Within PBEsol, NiCuZnAl (Cmm2) is found to have a mean atomic volume of 12.1 Å³ per atom.

Within HISS+SOC, IrGe₂ (Fm-3m) (remark: doubtful) is found to have an average vF of 7.250 10⁵ m/s.

Ti2Si (I4/mcm) was studied in r2SCAN-L, where its D(E) averaged from about 0.2 eV below to about 0.2 eV above EF equals 0.494 states/eV per atom.

SrMgAu₂ (P4/mmm) (in the unit cell of CaMgAu₂) was studied in HSE06 (remark: doubtful), where its average vF equals 8.251 10⁵ m/s.

LaIn₂ (Imma) was studied in HSE06, where its calculated bandgap energy equals 0.00 eV.

Cr₆N (P-31m) (in the unit cell of Cr₆O) was studied in PBEsol+DMFT, where its largest paramagnetic-state d-shell local moment at long times equals 0.366 μ_B, its largest unscreened (instantaneous) d-shell local moment equals 2.095 μ_B and its mass enhancement m*/m equals 1.478.

Within PET-OMAD-S (machine-learned potential), CdZn₃Sn₂O₈ (R-3m) is found to have a lowest Γ-point phonon frequency excluding acoustic modes (imaginary reported as negative) of 82.36 cm⁻¹, an average lattice thermal conductivity at 300 K of 5.299 W/(m·K), a κL perpendicular to c at 300 K of 5.080 W/(m·K), a κL,c(300 K) of 5.739 W/(m·K) and a κl,avg (300 K, no isotope scattering) of 5.367 W/(m·K).

Within HSE06, LaAgMg₅ (P4/mmm) is found to have a D(E) averaged from about 0.4 eV below to about 0.4 eV above EF of 0.646 states/eV per atom and a highest zone-center phonon frequency of the computed cell of 221.8 cm⁻¹.